Calculated properties

r2SCAN on HSE06 geometries gives the hydrogen–vacancy complex (H_{i}–V_{O}) in monoclinic ZrO2 (charge -2, spin 1/2, on the O site with 4 Zr at a mean 2.21 Å, about C1 symmetry, nucleus: Zr with 1 H at 2.07 Å and 6 O at 2.07 to 2.31 Å, 3.27 Å from the atom with the most spin) (remark: hardly checked against measurements for such a metal; much of the isotropic part may be the PAW potential's error; the isotropic part is numerically unsure by about 3 MHz; the orbital term is left out, and may be large; the isotropic part lacks core polarization; in a test radical the isotropic part was over 25% off the all-electron value) an isotropic ⁹¹Zr hyperfine coupling a of 1.18 MHz. HSE06 predicts that magnesium substituting for hafnium (MgHf) in ordered Hf0.5Zr0.5O2 (space group Pc, No. 7) (polar orthorhombic phase, Hf and Zr in alternate (001) planes, charge -1, spin 1/2, about C1 symmetry, nucleus: Zr with 7 O at 2.01 to 2.28 Å, 2.28 Å from the atom with the most spin) (remark: the isotropic part is numerically unsure by about 3 MHz; the isotropic part lacks core polarization) has an isotropic ⁹¹Zr hyperfine coupling a of 8.83 MHz.